Simulation summary

Q: What does PBE+D3(BJ) give for V2TaMoS8 in P-6m2?
A: The density of states within about 0.4 eV of the Fermi energy is 0.400 states/eV per atom, the spin polarisation of the electronic states near the Fermi level is -18.99 % and the largest on-site spin moment is 0.786 μ_B.

Q: What does PBE give for VMoO5 (vanadyl molybdate) in I4mm?
A: The density of states within about 0.2 eV of the Fermi energy is 0.297 states/eV per atom.

Q: What does rigid-ion Morse (force field) give for GeSiO4 in P21/c?
A: The volume is 9 Å³/atom.

Task: estimate the LDA result for TaNbAsP in Imm2 (at 5 GPa).
Answer: density of states within about 0.2 eV of the Fermi energy 0.155 states/eV per atom

Q: What does HSE06 give for MgCdZn2S4 in P3m1?
A: The calculated minimum vertical band gap is 2.652 eV.

Task: estimate the MACE-MPA-0 (machine-learned potential) result for RbPt2S3 in R-3m.
Answer: lowest q = 0 optical phonon frequency ν_opt (minus sign if imaginary) 33.93 1/cm

Task: estimate the rev-vdW-DF2 result for Ge4SiC3 in P3m1.
Answer: density of states within about 0.2 eV of the Fermi energy 0.223 states/eV per atom

Q: What does r2SCAN give for cubic cesium hexafluoroaluminate in Fm-3m (+1% uniaxial strain along [110], other dimensions held)?
A: The lowest q = 0 optical phonon frequency ν_opt (minus sign if imaginary) is -36.82 1/cm, the mean high-frequency relative permittivity is 2.197 and the long-wavelength index of refraction (isotropic average) is 1.482.